| Compound | System | Functional | Remark | Result |
|---|---|---|---|---|
| interstitial F in amorphous In-Ga-Zn oxide (In:Ga:Zn = 2:3:1) | at a site where it rests at charge -1 as a fluoride ion, with F bonded to Ga at 2.08 Å, In at 2.12 Å, Fermi level at the conduction band minimum, against ½F2 | DFT-r2SCAN | a learned potential made the glass; not checked against measurements; one site in one model | formation energy of the defect in the -1 charge state -3.47 eV |
| SiIN(C(CH3)(NCH3))(CH3) adsorbed on Si-terminated NiSi2(111) | - | rev-vdW-DF2 | this method missed its lab check | formation energy with gas-phase CH4, NH3, SiH4, HI and H2 molecules as reference 1.93 eV |
| BH2 adsorbed on Mo(110) precovered with 23.2 B per nm² | 1.12 nm² cell | optB88-vdW//rev-vdW-DF2 | the same calculation in rev-vdW-DF2 missed its lab check on clean surfaces; an adsorbed state may be short-lived | formation energy relative to BH3(g) and H2(g) -1.59 eV; adsorption energy difference from the bare surface (positive if weaker) 0.72 eV |
| O_i in a-In-Zn-O (In:Zn = 1:5) | at a site where it rests at charge 0 as a peroxide ion, with O bonded to Zn at 1.96 Å, Zn at 2.01 Å, Zn at 2.17 Å, and O bonded to Zn at 2.05 Å, In at 2.20 Å, Fermi level at the conduction band minimum, against ½O2 | HSE06 (relaxed in HSE06) | a learned potential made the glass; not checked against measurements, and a related check on crystals missed; one site in one model | formation energy of the defect in the 0 charge state 1.13 eV; formation energy of the defect in the -2 charge state -0.08 eV |